We ran PBEsol on substitutional copper on the nickel site in half-Heusler LuNiSb (1 of 8 replaced) and found that its a-axis lattice constant is 6.195 angstrom, its mean distance between the dopant and its 8 nearest neighbours is 2.719 angstrom and its relative change in volume per atom is 0.578 %.

When gamma-TiAl (space group No. 123) is calculated with PBEsol, the mean density of states in a window of roughly ±0.4 eV centred on EF is 0.890 states/eV per atom.

We ran PBEsol on a neutral lanthanum vacancy in La2SbBi (space group No. 166) (28-atom host supercell) and found that its average outward breathing displacement of the defect's nearest neighbours is -0.003 angstrom and its largest atomic shift in the host crystal is 0.048 angstrom.

We ran PBEsol on the (110) FeCo2Ni surface (space group No. 123) (3.5 Å thin film) and found that its net spin moment is 1.8 μB per atom.

In the lab, VF3 (R-3c) shows a formation enthalpy of -319 kcal/mol, or -3.46 eV/atom (298 K). We ran LDA on VF3 (space group No. 167) (remark: doubtful: it includes the strain energy of another functional's geometry) and found that its formation energy per atom is -3.0 eV/atom.

As measured, Ag (Fm-3m) has a mean surface energy of 1.1 J/m². We ran MEAM (force field) on the (0001) hcp Ag surface (4.7 Å thin film) and found that its E_surf is 0.8 J m⁻².

When substitutional boron on the carbon site (site 4 of 6) in MoSiC2 (space group No. 156) (1 of 24 replaced) is calculated with r2SCAN, the mean density of states in a window of roughly ±0.4 eV centred on EF is 0.421 states/eV per atom.

We ran r2SCAN+rVV10 on the (0001) hexagonal NbSi2 surface (10.9 Å thin film) (remark: doubtful: it includes the strain energy of another functional's geometry) and found that its E_surf is 2.7 J m⁻².